Computed values

1. Ga4AsSb3 in P3m1, No. 156: PBE density of states within about 0.2 eV of the Fermi level 0.037 states/eV per atom
2. 1T-PtSe2 in P-3m1, +0.75% shear strain between [1-100] and [0001]: rVV10 density of states within about 0.2 eV of the Fermi level 0.235 states/eV per atom, energy relative to the unstrained cell 0.113 meV/atom, shear stress 0.212 GPa
3. Re2HgGa in P4/mmm, No. 123: r2SCAN density of states within about 0.2 eV of the Fermi level 0.899 states/eV per atom, mean Fermi velocity 4.698 10⁵ m/s
4. ScTaIn2As2 in F222, No. 22: LDA density of states within about 0.2 eV of the Fermi level 0.466 states/eV per atom
5. RuWCN in P3m1, No. 156: PBE+SOC density of states within about 0.2 eV of the Fermi level 0.493 states/eV per atom
6. Au2CuIn in P4/mmm, No. 123: LDA density of states within about 0.2 eV of the Fermi level 0.302 states/eV per atom, mean Fermi velocity 11.42 10⁵ m/s
7. CrB-type calcium monosilicide, -1% uniaxial strain along [010]: PBE density of states within about 0.2 eV of the Fermi level 0.441 states/eV per atom, mean Fermi velocity 3.648 10⁵ m/s, energy relative to the unstrained cell 0.634 meV/atom, uniaxial stress, positive in tension -0.850 GPa
8. AgCuIn4 in I422, No. 97, +1% uniaxial strain along [001]: vdW-DF-C09 density of states within about 0.2 eV of the Fermi level 0.394 states/eV per atom, energy relative to the unstrained cell 0.489 meV/atom, uniaxial stress, positive in tension 0.392 GPa
9. Ti3Hf2C2N3 in Cm, No. 8, -4.5% biaxial strain in the (010) plane: PBE density of states within about 0.2 eV of the Fermi level 0.304 states/eV per atom
10. Ag2PdSnO4 in I-4m2, No. 119: PBEsol density of states within about 0.2 eV of the Fermi level 0.315 states/eV per atom
11. TaSbSe5 in I4mm: r2SCAN+rVV10 density of states within about 0.2 eV of the Fermi level 0.424 states/eV per atom
12. NbPCl in P-6m2: LDA density of states within about 0.2 eV of the Fermi level 0.478 states/eV per atom